Computed values

one-shot HSE06 on r2SCAN+rVV10 orbitals and geometries predicts that a free-standing (010) slab of antipolar orthorhombic (Pbca) HfO<sub>2</sub> with 6 cation layers (2 adsorbed HF per face per 50 Å² surface unit cell, indices based on a 10.0 × 5.2 × 5.0 Å unit cell) (remark: not checked against measurements; sensitive to the arrangement of H; the k-mesh can miss a band edge) has an EA (bulk band edge, mean of both faces) of 2.44 eV. one-shot HSE06 on r2SCAN+rVV10 orbitals and geometries predicts that a free-standing (111) slab of nonpolar orthorhombic (Pbcn) Hf<sub>0.5</sub>Zr<sub>0.5</sub>O<sub>2</sub> with 5 cation layers (indexed with a = 4.9 Å, b = 5.7 Å, c = 5.2 Å, alternating Hf/Zr layers, coverage of 1 HF per 48 Å² surface cell on each side) (remark: not checked against measurements; it may have no barrier to the lower form; sensitive to the arrangement of H; only metastable; the k-mesh can miss a band edge) has an E<sub>EA</sub> from the bulk CB edge on the high-vacuum-level side of the film of 2.41 eV and a bulk-referenced electron affinity (lower-vacuum-level side) of 2.32 eV. one-shot HSE06 on r2SCAN+rVV10 orbitals and geometries gives free-standing TiO<sub>2</sub>(100) (α-PbO<sub>2</sub>-type parent phase, Pbcn, No. 60, thickness of 6 cation layers) (1 adsorbed HF per face per 27 Å² surface unit cell, indices based on a 4.5 × 5.5 × 4.9 Å unit cell) (remark: not checked against measurements; sensitive to the arrangement of H; one-shot gaps come out too wide in this compound; the k-mesh can miss a band edge) a mean electron affinity of the two faces of 4.33 eV and a computed energy band gap (counting any surface states) of 4.65 eV. one-shot HSE06 on r2SCAN+rVV10 orbitals and geometries predicts that free-standing GeO<sub>2</sub>(100) (α-PbO<sub>2</sub>-type parent phase, Pbcn, No. 60, thickness of 6 cation layers) (3 adsorbed H<sub>2</sub>O per face per 25 Å² surface unit cell, indices based on a 4.3 × 5.3 × 4.8 Å unit cell) (remark: not checked against measurements; some molecules are loosely bound and turn easily; sensitive to the arrangement of H; the k-mesh can miss a band edge) has an E<sub>EA</sub> from the bulk CB edge on the high-vacuum-level side of the film of 4.26 eV and a bulk-referenced electron affinity (lower-vacuum-level side) of 4.17 eV. one-shot HSE06 on r2SCAN+rVV10 orbitals and geometries predicts that a free-standing fluorite (Fm-3m) CeO<sub>2</sub>(111) slab with 5 cation layers (bare slab, in-plane cell relaxed, areas from the unrelaxed cell) (remark: not checked against measurements; one-shot gaps come out too wide in this compound; the k-mesh can miss a band edge) has an EA (bulk band edge, mean of both faces) of 2.83 eV. r2SCAN+rVV10 predicts that a free-standing (011) slab of polar orthorhombic (Pca21) ZrO<sub>2</sub> with 4 cation layers (polarization along c, per 38 Å² cell: 3 H<sub>2</sub>O on each side, 1 H⁺ removed from the positive side and added to the negative side) (remark: not checked against measurements; some molecules are loosely bound and turn easily; sensitive to the arrangement of H; the k-mesh can miss a band edge) has an E<sub>ea</sub> (positively polarised face) of 1.52 eV.